formula & space group & functional & result \\
\hline
Sc$_{3}$Ru$_{3}$GaGe$_{2}$ & P$\bar{6}$2m & r2SCAN & plasma frequency 2.79 eV; rms Fermi velocity 3.44 ×10⁵ m/s; resistivity times mean free path 23.1 ×10⁻¹⁶ Ω m²; lowest plasma frequency 1.28 eV; highest plasma frequency 4.49 eV; resistivity times mean free path along best axis 9.49 ×10⁻¹⁶ Ω m² \\
LaZn$_{3}$Ga$_{3}$ & P2$_{1}$/m & r2SCAN & shear modulus 36.8 GPa; Young's modulus 94.4 GPa; Poisson ratio 0.28; density 6.90 g/cm³; hydrostatic bulk modulus 70.6 GPa; universal anisotropy index 1.0 \\
TiNb$_{2}$Ir$_{5}$ & Pbam & r2SCAN & absorption of a small sphere in water (400 to 700 nm) 7.4 μm²/μm³; absorption of a small sphere in water (700 to 1350 nm) 3.3 μm²/μm³ \\
RbGd2Ag3Te5 & Cmcm & r2SCAN+rVV10 & field gradient Vzz (Rb) 1.07 ×10²¹ V/m²; field gradient's asymmetry (Rb) 0.82; quadrupole coupling size (Rb) 3.46 MHz; highest NQR line (Rb) 1.91 MHz; field gradient Vzz (Gd) -5.42 ×10²¹ V/m²; field gradient's asymmetry (Gd) 0.40 \\
CaZr$_{2}$Ni$_{9}$ & R$\bar{3}$m & r2SCAN & magnetisation 0.11 T; spin polarisation at Fermi level -49 % \\
CsNiS & C2/m & r2SCAN+rVV10 & interband ε2 (3 eV) 4.1; interband ε2 (5 eV) 2.7 \\
NiPtBi$_{6}$ & C2/m & r2SCAN+rVV10 & mean Bader charge (Ni) -0.24 e; mean Bader charge (Pt) -0.86 e; mean Bader charge (Bi) 0.18 e \\
Mg$_{2}$GaAl & C2/m & r2SCAN & states at the Fermi level 0.34 per eV per atom \\
Ca$_{2}$NiSn$_{3}$ & Fmmm & r2SCAN & mean Bader charge (Ca) 1.42 e; mean Bader charge (Ni) -0.63 e; mean Bader charge (Sn) -0.73 e \\
Mn2NiRhN & P4/mmm & r2SCAN & states at the Fermi level 0.44 per eV per atom \\
(N$_{2}$H$_{6}$)(H$_{2}$PO$_{4}$)$_{2}$ & P2$_{1}$/c & r2SCAN+rVV10 & distance to the next valence band 0.00 eV \\
Sc$_{6}$CuSb$_{2}$ & P$\bar{6}$2m & r2SCAN & electrons per atom (filled shells, Sc 3d) 1.9; band centre from the Fermi level (filled shells, Sc 3d) -1.58 eV; electrons per atom (filled shells, Cu 3d) 9.6; band centre from the Fermi level (filled shells, Cu 3d) -3.46 eV; electrons per atom (filled shells, Sb 5s) 1.6; band centre from the Fermi level (filled shells, Sb 5s) -10.20 eV \\